With transition-state theory on r2SCAN+rVV10, we obtain for H2O adsorbed on a full inhibitor layer of 1,2,4-triazole (bound by triazole + OH* → C2H2N3* + H2O; 3.4 per nm²) on a-SiO2 with a surface OH coverage of 4.1 per nm² (surface cell area 1.45 nm², p = 10 Pa) (remark: this method missed its lab check on layers' densities and losses; one patch of a glass that a learned potential made; the slab has a lower form) a log10 of the equilibrium fractional coverage of the molecular (non-dissociated) precursor state at 250 °C, ignoring its reactions of -6.6.